tetragonal CaBeSiO₄ (I4̄) | r2SCAN meta-GGA | electronic permittivity by r2SCAN: 2.76
Ba2CdTeO6 (Fm-3m) | r2SCAN meta-GGA | electronic permittivity by r2SCAN: 4.10
rhombohedral GeCl₃ (R3̄) | r2SCAN meta-GGA | electronic permittivity by r2SCAN: 2.72
BaHI (P4/nmm) | r2SCAN meta-GGA | electronic permittivity by r2SCAN: 4.15
tetragonal CsHgCl₃ (P4/mbm) | r2SCAN meta-GGA | electronic permittivity by r2SCAN: 3.98
monoclinic LuO(OH) (P2₁/m) | r2SCAN meta-GGA | electronic permittivity by r2SCAN: 3.58
KCuS (P63/mmc) | r2SCAN meta-GGA | electronic permittivity by r2SCAN: 5.53
monoclinic CaGa₂SiO₆ (C2) | r2SCAN meta-GGA | electronic permittivity by r2SCAN: 3.30
monoclinic CsAsO₂ (Cc) | r2SCAN meta-GGA | electronic permittivity by r2SCAN: 3.19
ZrGeO4 (I41/a) | r2SCAN meta-GGA | electronic permittivity by r2SCAN: 4.53
trigonal Rb₃Ta₃V₂O₁₄ (P31m) | r2SCAN meta-GGA | electronic permittivity by r2SCAN: 4.42
hexagonal Sc₂(CN₂)₃ (P6₃22) | r2SCAN meta-GGA | electronic permittivity by r2SCAN: 4.33